DFT results

| Formula | System | Method | Remark | I_IR per cell (E ⊥ surface) [km/mol] |
|---|---|---|---|---|
| α-cristobalite SiO₂(101) surface with 4.9 single silanol groups per nm² | band of the antisymmetric C-H stretch of CH3 bonded to C (the higher in wavenumber of 2 such; 2 modes per cell) at the reacting site after the step O-H* + Hf(MeCp)2Me(OMe) → O-Hf(MeCp)2(OMe)* + CH4, A_cell = 1.6 nm² | rev-vdW-DF2 | not checked against measurements; the product may have lower forms | 1.1 |